DFT results

Task: estimate the PBEsol result for Si: the Si(001) surface with 1 B, 2 Cl and 1 H added, structure 7cc169.
Answer: energy relative to the initial configuration -0.74 eV